* Pd6In2Te (space group No. 189): DFT (r2SCAN) states at the Fermi level 0.22 per eV per atom
* Tc2H (space group No. 164): DFT (r2SCAN) states at the Fermi level 0.52 per eV per atom
* Cu2Zn2Ga (space group No. 12): DFT (r2SCAN) states at the Fermi level 0.24 per eV per atom
* Ba3Ga2Ge4 (space group No. 12): DFT (r2SCAN) states at the Fermi level 0.49 per eV per atom
* Hf4AuC3 (space group No. 194): DFT (r2SCAN) states at the Fermi level 0.46 per eV per atom
* HfAu2Zn (space group No. 225): DFT (r2SCAN) states at the Fermi level 0.38 per eV per atom
* Cr4N (space group No. 109): DFT (r2SCAN) states at the Fermi level 0.45 per eV per atom
* Sr3LaPt2 (space group No. 12): DFT (r2SCAN) states at the Fermi level 0.56 per eV per atom